Computed values

Within r2SCAN+rVV10, the Ti(0001)–Ta2B(101) (CuAl2 type) interface is found to have an interfacial work of separation of 4.77 J m⁻², a work of adhesion W_ad (at most 2γ_metal) of 4.77 J m⁻², a wetting angle of 11 ° and a metal–substrate distance of 1.78 angstrom.
Within r2SCAN+rVV10, C2/m Nb2Se(001) on R-3m NaLuS2(10-14) (remark: this method failed a lab check: work of separation) is found to have an interfacial work of separation of 0.64 J m⁻².